Crystal, Case, Functional, Remark, Initial-state Ga 1s binding-energy shift (relative to its element's mean in the defect-free film) [eV], Initial-state Ga 1s binding-energy shift (relative to the same atom without the defect) [eV]
"InGaZnO₄ (amorphous, low density, 5.53 g/cm³)", "Ga atom (with a share of the trapped electrons; neighbours O at 1.86, 1.87 and 1.88 Å; nearest metal Ga at 2.40 Å; 2.53 Å from the defect) at an O vacancy holding one H (charge -1; as H on metal; the missing O was bonded to 1 In and 2 Ga; nearest metals Ga at 1.6 Å, In at 2.1 Å, Ga at 2.5 Å, Zn at 3.4 Å and In at 3.5 Å)", r2SCAN, "not checked against measurements; a learned potential made the glass; metals trap two of the electrons, and in HSE06 such forms are almost never as stable as charge +1; includes a lasting rearrangement of the glass; without the cell's charged background, about 0.2 eV higher per unit of positive charge; with the core hole its sign may differ", -0.23, 0.14